{"compound": "TcO(SO4)·H2O", "space_group": "P-1", "method": "r2SCAN meta-GGA", "density [g/cm³]": 3.37, "energy above competing phases [meV/atom]": 15, "cohesive energy [eV/atom]": 4.41}
{"compound": "AlVFe2", "space_group": "Fm-3m", "method": "r2SCAN meta-GGA", "density [g/cm³]": 6.96, "energy above competing phases [meV/atom]": -49, "cohesive energy [eV/atom]": 4.66}